Simulation summary

r²SCAN gives YbAl$_3$B$_4$O$_{12}$ (R32) an average partial charge on ytterbium by Bader partitioning of 2.25 e, an average partial charge on aluminum by Bader partitioning of 2.61 e, an average partial charge on boron by Bader partitioning of 2.43 e and an average partial charge on oxygen by Bader partitioning of -1.65 e.